Computed values

Formula & Space group & Functional & Remark & Result \\
\hline
AuI2Rb3 & I4/mmm & r2SCAN-L & - & calculated energy band gap 3.20 eV \\
MgO4Te & I-4 & SevenNet-0 (machine-learned potential) & - & elastic stiffness constant C44 6.59 GPa; Hill-averaged Poisson ratio 0.196; isotropic aggregate V_P 2.677 km/s; transverse wave speed c_T in a polycrystalline solid 1.647 km/s; Debye temperature Θ_D from the average sound velocity 190.6 K \\
Ga2Ge3InLa3Y3 & C2 & HSEsol+SOC & - & calculated energy band gap 0.00 eV \\
monoclinic FLuO & - & DFT (LDA) & doubtful: it includes the strain energy of another functional's geometry & formation energy per atom -4.16 eV atom⁻¹ \\
BiGa3S2Te4 & R3m & r2SCAN+D3(BJ) & - & minimum optical phonon frequency ω_min at the Γ point (imaginary modes negative) -77.72 cm-1 \\
BeCd3S4 & P-43m & DFT-PBEsol & - & formation energy per atom -0.70 eV atom⁻¹ \\
ordered MgS0.2Se0.8 & Immm & PET-OMat-S (machine-learned potential) & - & minimum optical phonon frequency ω_min at the Γ point (imaginary modes negative) 86.79 cm-1; directionally averaged lattice thermal conductivity κ_L at 300 K 4.738 W/m·K; κ_l,avg (300 K, no isotope scattering) 4.792 W/m·K \\
AuF6Y & R-3 & DFT-PBEsol & - & theoretical density 4.523 g/cc; mean NN distance 2.109 Å \\